DFT results

monoclinic PtSSe (C2/m) was studied in DFT (LDA), where its theoretical minimum direct energy gap equals 0.784 eV.

rhombohedral SrHfO3 (R-3c) was studied in vdW-DF3-opt1, where its volume equals 13.6 Å³/atom.

monoclinic GaAl3SeTe5 (Pm) (fixed GaSb3SeTe5 cell) was studied in rVV10 (remark: without LO-TO splitting), where its top zone-centre optical mode equals 380 cm⁻¹.

Within SevenNet-0 (machine-learned potential), RhIn2 (P4/mmm) is found to have a bulk modulus K of 90 GPa.

triclinic Au2AsPSe8 (P1) was studied in rVV10, where its volume equals 29.0 Å³/atom.

Within DFT-HSE06, monoclinic Zn6S5Te (Cm) (+2% axial strain in the [010] direction) (remark: without LO-TO splitting) is found to have a top zone-centre optical mode of 332 cm⁻¹.

Within DFT-r2SCAN, CoIr3Sb4TeSe3 (R3) is found to have a volume of 20.4 Å³/atom.

hexagonal KAlPH (P6_3mc) was studied in DFT-PBEsol, where its density equals 2.048 g/cm3, its avg. NN distance r_NN equals 2.072 Å, its length of lattice vector a equals 3.922 Å, its lattice constant c equals 11.94 Å and its average distance from the K site to its 3 nearest neighbors equals 2.563 Å.

Within LAK, tetragonal BaTeSe2 (P4mm) (-2% biaxial strain parallel to (001)) is found to have a volume of 32.1 Å³/atom.

Within rMS-RPBEl, tetragonal Cu2GaAlS4 (I-4) is found to have a volume of 18.9 Å³/atom.

Within DFT-HSE06, Ba2Ca2P2O (I4/mmm) (on the lattice of Ba2Sr2P2O) is found to have a theoretical minimum direct energy gap of 1.379 eV.

orthorhombic K2TlCl3 (Immm) was studied in DFT (LDA), where its isotropic shear modulus μ (Hill approximation) equals 10.68 GPa, its E_VRH equals 28.27 GPa, its Hill-averaged Poisson ratio equals 0.324, its polycrystalline longitudinal sound velocity equals 3.312 km/s and its transverse wave speed c_T in a polycrystalline solid equals 1.692 km/s.

trigonal Pb3Zn3SeTe5 (P3m1) (pressurized to 1.5 GPa) was studied in MACE-MPA-0 (machine-learned potential) (remark: without LO-TO splitting), where its top zone-centre optical mode equals 191 cm⁻¹.

Within DFT-PBEsol, Cs4Cu4Te3Se (Cm) is found to have an average ε_∞ of 4.878 and a static refractive index n(0) averaged over directions of 2.209.

In5P2As2Sb (Imm2) was studied in DFT-HSE06, where its theoretical band gap E_g equals 0.33 eV.

trigonal Al6P2As3Sb (P3m1) was studied in DFT-r2SCAN, where its length of lattice vector a equals 4.013 Å, its lattice constant c equals 19.86 Å, its density equals 3.420 g/cm3 and its avg. NN distance r_NN equals 2.438 Å.